1. Ge3SiO8 (space group #12), Si-site Sb (Sb_Si), substitution level 1/4: PBEsol theoretical largest gap near EF 1.565 eV, theoretical occupied-unoccupied gap 0.000 eV
2. Co5Fe2 (space group #12), (100) face, 3.9 Å thick film: PBE net spin moment 2.11 μB per atom